{"formula": "hexagonal La2O3", "sg": "P-3m1", "case": "F on O's site next to Sr on La's site, in its lowest form at each charge", "xc": "DFT-HSE06", "remark": "the pair may not be bound; its two charges lie on unlike sites or axes; not checked against measurements", "defect level E(0/-2) − Ev, hydrostatic strain with ΔV/V₀ = -1.5% [eV]": 5.183, "defect level E(0/-2) − Ev, hydrostatic strain with ΔV/V₀ = +1.5% [eV]": 5.146, "ε(0/-2) − E_VBM at -2% biaxial (001) strain [eV]": 5.177, "ε(0/-2) − E_VBM at +2% biaxial (001) strain [eV]": 5.029, "ε(0/-2) − E_VBM for the lowest-energy orientation under [100] uniaxial stress at -1% strain [eV]": 5.138, "ε(0/-2) − E_VBM for the lowest-energy orientation under [100] uniaxial stress at +1% strain [eV]": 5.148}
{"formula": "Si", "case": "substitutional Mn dopant (MnSi), charge state +1, 2 unpaired electrons", "xc": "DFT-HSE06", "remark": "from a small supercell, whose images affect the defect strongly", "smallest eigenvalue of the on-site force-constant matrix of Mn [eV/Å²]": 7.3, "middle eigenvalue of the on-site force-constant matrix of Mn [eV/Å²]": 7.5, "on-site spring constant k_max of manganese in the direction of greatest stiffness [eV/Å²]": 7.5}
{"formula": "alpha-Al2O3", "sg": "R-3c", "case": "Ca–Ge defect pair (CaAl–GeAl), charge -1, spin 1/2, about C3 symmetry, nucleus: O with 4 Al at 1.82 to 2.00 Å, 4.23 Å from the atom with the most spin, mean of 3 alike", "xc": "DFT-HSE06", "remark": "this charge is never the stable one", "smallest-magnitude principal value of the ¹⁷O hyperfine tensor [MHz]": -5.18, "¹⁷O A-tensor eigenvalue of intermediate magnitude [MHz]": -5.24, "largest-magnitude principal value of the ¹⁷O hyperfine tensor [MHz]": -7.53, "core-polarization contribution to the ¹⁷O isotropic hyperfine coupling constant [MHz]": 0.44}
{"formula": "amorphous In-Ga oxide (In:Ga = 1:5)", "case": "O atom (of a hydroxyl; neighbours Ga at 1.92 Å (which has 4 O), In at 2.24 Å (5 O); H at 0.996 Å; 1.0 Å from the defect) at interstitial H (charge -1; as a hydroxyl; nearest metals Ga at 2.6 Å, In at 2.7 Å, Ga at 2.8 Å, Ga at 2.9 Å and Ga at 3.2 Å)", "xc": "r²SCAN ΔSCF", "remark": "a learned potential made the glass; metals trap two of the electrons, and in HSE06 such forms are almost never as stable as charge +1; includes a lasting rearrangement of the glass; without the cell's charged background, about 0.2 eV higher per unit of positive charge", "ΔEB(O 1s) with respect to the pristine-film O average [eV]": 0.94}
{"formula": "cubic AlSb", "sg": "F-43m", "case": "Zn_Al at the Sb core of the 30° Shockley partial dislocation, Burgers vector 1/6⟨112⟩, line along ⟨110⟩, glide plane (111), core structure: glide set, with its core atoms paired along the line, one defect per 17.5 Å of line", "xc": "DFT-r2SCAN", "remark": "this method missed its lab check in Si; includes the potential of a charged line, which depends on the cell", "binding energy to the dislocation in charge state -1 (positive = attractive) [eV]": 0.30}
{"formula": "oxygen vacancy with incorporated nitrogen near the interface between amorphous ZrO2 and the amorphous Al2O3 beneath it", "case": "0.1 angstroms inside the Al2O3 (amorphous) from interface 1", "xc": "DFT-HSE06", "remark": "one site in one model; the defect moves or rebonds away from this site; a lower structure may be missing; an unsure charge correction; its depth differs with its charge; not checked against measurements", "energy released on binding a free N atom, with the Fermi level at the valence-band maximum of amorphous ZrO2 [eV]": 7.00}
{"formula": "hydroxylated β-Ga2O3(010) at a terminal OH coverage of 5.8 nm⁻² and a bridging OH coverage of 5.8 nm⁻²", "case": "C atom (in C2H5O; bonded to 2 H, O and C) of the adsorbed product of the step OH* + EtOH → OEt* + H2O, at a coverage of 0.73/nm²", "xc": "r²SCAN+rVV10", "remark": "the product may have lower forms", "bond length d(C-H) [Å]": 1.10, "bond length d(C-O) [Å]": 1.42, "C–C bond length [Å]": 1.52, "height above the topmost non-hydrogen atom of the adsorbate-free surface [Å]": 0.7}
{"formula": "oxidative addition reaction Ru(CH2CHCH2)2 + HCl → RuH(CH2CHCH2)2Cl in the gas phase", "xc": "ωB97X-D3(BJ)", "remark": "a species has a lower, rearranged form", "q_Hirshfeld(Ru) in the product [e]": 0.40}
{"formula": "an intermediate of the gas-phase ligand exchange BBr3 + BCl3 → BBr2Cl + BBrCl2", "case": "singlet, with both the old and the new bonds", "xc": "ωB97X-D3(BJ)", "S_rel (298 K, 1 bar, separated reactants as zero) [J/(mol K)]": -154.7, "total Hirshfeld charge of the reactant 1 fragment [e]": 0.00}
{"formula": "the reaction Al(EtCp)Cl2* → AlCl2* + (EtCp)* on Al-terminated Ni2Al3(10-11)", "xc": "harmonic transition-state theory on RPBE//rev-vdW-DF2", "log10 of the forward rate constant in s⁻¹ at 200 °C": 4.6, "log10 of the forward rate constant in s⁻¹ at 300 °C": 5.9, "log10 of the forward rate constant in s⁻¹ at 400 °C": 6.7, "log10 of the reverse rate constant in s⁻¹ at 300 °C, per site at unit coverages": 4.0, "reactive sticking coefficient at 300 °C (log10)": -0.6}
{"formula": "gaseous GeMeF3", "case": "name: trifluoro(methyl)germane", "xc": "binary-encounter-Bethe (BEB) theory on G0W0 levels//ωB97X-D3(BJ)", "remark": "not checked against measurements", "incident electron energy at maximum ionization cross section [eV]": 100}
{"formula": "gas-phase oxygen atom transfer reaction Co(CH2CHCH2)(CO)2 + N2O → CoO(CH2CHCH2)(CO)2 + N2", "xc": "PW6B95-D3(BJ)//ωB97X-D3(BJ) (ωB97X-V for some structures)", "remark": "the same calculation in ωB97M-V missed its lab check on activation energies; spin-contaminated; a far lower saddle may exist", "singlet TS enthalpy relative to isolated reactants (T = 298 K) [kJ mol⁻¹]": 122.5}